DFT results

CuIn2SbSe2 (I-4m2), with the lattice vectors of CuIn2AsSe2 by r²SCAN => C44 26.37 GPa, ν (Hill average) 0.378, polycrystalline longitudinal sound velocity 4.097 km/s, transverse acoustic velocity vT in polycrystalline form 1.817 km/s, Debye temperature derived from elastic moduli 206.3 K
Ti3FeS6 (R-3) by PBEsol => atomic volume 15.5 Å³/atom
Ba2ULi2S5 (C2/m) by PBEsol => formation energy per atom -1.72 eV atom⁻¹
NbTa3Co7Cu (P3m1) by PBEsol => cell parameter a 4.734 Å, unit-cell edge length c 7.621 Å, mass per unit volume 12.48 g/cm^3, nearest-neighbor distance averaged over all atoms 2.468 Å, smallest first-neighbour distance of niobium 2.753 Å, maximum first-shell bond length around niobium 2.922 Å
Ta2Ni2Au (P4/mbm) by PBEsol => atomic volume 14.5 Å³/atom
Nb7Sn (I4/mmm) by r²SCAN => average DOS within approximately ±0.2 eV of the Fermi level 1.136 states/eV per atom, Hill-averaged shear modulus GH 43.05 GPa, Young's modulus (Voigt–Reuss–Hill average) 119.0 GPa, C11 237.5 GPa, C12 129.1 GPa, C13 137.0 GPa
IrCoPb2 (P4/mmm) by rSCAN => magnetic moment per atom 0.50 Bohr magnetons per atom
Ti5Mo4 (P-3m1), (10-10) biaxial strain, ε = -2.4% by PBEsol => average DOS within approximately ±0.2 eV of the Fermi level 1.174 states/eV per atom, strain energy per atom 11.71 meV/atom, mean in-plane stress (negative in compression) -5.594 GPa
TaV2Ti2Si10 (I4/mmm) by MACE-MPA-0 (machine-learned potential) => formation energy per atom -0.41 eV atom⁻¹
Sc4PbTe3 (Pm-3m) by GAM => atomic volume 26.7 Å³/atom
ZrCoSi (P63mc) by PBEsol+DMFT => maximum long-time d-shell magnetic moment in the paramagnetic phase 0.262 μ_B, highest instantaneous on-site magnetic moment of the d electrons 1.430 μ_B, quasiparticle mass enhancement 1/Z 1.322
RuSiO4 (Cmmm) by r²SCAN => formation energy per atom -1.95 eV atom⁻¹
ScSbS (P4/nmm), with the lattice vectors of ScAsS by WC => calculated band-gap energy 0.00 eV
Ti3Cu (Pm-3m) by optB88-vdW => average DOS within approximately ±0.2 eV of the Fermi level 1.674 states/eV per atom, average Fermi velocity 1.714 10⁵ m/s
Mg3NbAu4 (P4/mmm), (001) biaxial strain, ε = +2% by PET-OMat-S (machine-learned potential) => strain energy per atom 2.386 meV/atom, mean in-plane stress (negative in compression) 1.100 GPa
BaAuZn (Cmcm) by r2SCAN+SOC => average DOS within approximately ±0.4 eV of the Fermi level 0.589 states/eV per atom